compound; system; theory; remark; log10 of the reaction probability per collision from the gas (300 °C)
dissociation of adsorbed SiH3CH3 into adsorbed CH3 and SiH3 on the Si-terminated NbSi2(10-12) surface precovered with 13.7 silicon atoms per nm²; surface cell area 1.53 nm²; harmonic transition-state theory on RPBE//rev-vdW-DF2; the layer has a lower arrangement that the search missed; -22.1